With hybrid DFT (HSE06), we obtain for Pt adatom on freestanding monolayer 1T-PtS₂ (remark: such sites, shapes and spins missed their lab check) a M_tot (spin only, q = +1) of 1 μB, a M_tot (spin only, q = 0) of 0.0 μB, a M_tot (spin only, q = -1) of 1 μB and a M_tot (spin only, q = -2) of 0.0 μB.
With hybrid DFT (HSE06), we obtain for interstitial O near the interface of monoclinic HfO2(001) on amorphous SiO2 (5.1 Å into the monoclinic HfO2 from interface 2, bonded to 3 Hf + 1 O at charge +2, bonded to 3 Hf at charge -2, Fermi level at the VBM of monoclinic HfO2, against O2 molecules) (remark: one site in one model; the defect moves or rebonds away from this site; not checked against measurements) a defect formation energy E_f for q = 0 of 1.54 eV, a defect formation energy E_f for q = -1 of 3.65 eV and a defect formation energy E_f for q = -2 of 5.23 eV.
Calculations on an O vacancy with added F near the interface of SiO2 on the polar faces of GaN (0.7 Å into the amorphous SiO2 from interface 1, the Ga face, (0001), of GaN against SiO2) with DFT (r2SCAN) (remark: one site in one model; not checked against measurements) yield a F binding energy, E_F at the top of the GaN valence band, reference interstitial F 4.2 Å into amorphous SiO₂, positive when bound of 3.60 eV.
With r2SCAN+rVV10, we obtain for Mg cluster with 2 atoms on Mo(110) (lowest total energy among the structures sampled, no cluster-surface reaction) (remark: this method missed its lab check) an average adatom–adatom binding energy per atom of the cluster, isolated-adatom reference (positive = attractive) of 0.04 eV, an E_(N−1) + E_1 − E_N (adsorbed clusters and isolated adatom) of 0.08 eV, a ΔE per atom relative to bulk metal of -0.54 eV and a binding energy per atom relative to free atoms (positive = bound) of 2.35 eV.
With r2SCAN+rVV10, we obtain for Ba-substituted polar orthorhombic Hf₀.₅Zr₀.₅O₂ with Ba on 3.12% of cation sites and 1.56% of the O sites vacant to compensate it (Zr₁₆Hf₁₅BaO₆₃ SQS supercell, one configuration, matched to the polar phase's (111) plane at -1% biaxial strain, own lowest-energy orientation) (remark: not checked against measurements) a computed E_gap (counting any defect levels) of 4.33 eV.
With RPBE, we obtain for zinc selenide in F4̄3m, #216 (fully relaxed (111)[11̄0] shear deformation) a true (Cauchy) shear stress when sheared by 1.4% of 0.28 GPa, a true (Cauchy) shear stress when sheared by 3.5% of 0.71 GPa, a true (Cauchy) shear stress when sheared by 7% of 1.40 GPa, a true (Cauchy) shear stress when sheared by 10.5% of 2.04 GPa, a true (Cauchy) shear stress when sheared by 14% of 2.62 GPa and a true (Cauchy) shear stress when sheared by 17.5% of 3.13 GPa.
With TASK, we obtain for extra H atom at an interstitial site near the amorphous ZrO₂/amorphous Al₂O₃ interface (on the a-ZrO₂ side, 1.6 Å from interface 2, bonds: 1 O at charge +1, 2 Zr at charge -1) (remark: one site in one model; a metastable level in HSE06; the H stays a proton, with its electrons on the stack's own atoms; its depth differs with its charge; the same calculation in HSE06 missed its lab check) an E_t − E_v (+1/0), a-ZrO₂ of 4.49 eV and an E_t − E_v (0/-1), a-ZrO₂ of 1.54 eV.
With r2SCAN molecular dynamics, we obtain for the recoil ejection of HfF2 from the surface of hydroxylated monoclinic HfO₂(1̄11) surface (terminal OH 2.3 nm⁻², bridging OH 2.3 nm⁻²) after OH-to-F substitution of 3.1 nm⁻² (one trajectory at a recoil energy of 17.37 eV, collective outward-normal kick to HfF₂ including bridging ligands, 5 Hf-O and 1 F-Hf surface bonds, Hf 1.85 Å below the highest atom, 1.31 nm² cell, 0 K) (remark: may be off, as the trajectory didn't conserve energy well) a net potential-energy increase ΔE_p after 155.8 fs of 12.51 eV, a net potential-energy increase ΔE_p after 205.3 fs of 13.03 eV and a net potential-energy increase ΔE_p after 263.8 fs of 13.39 eV.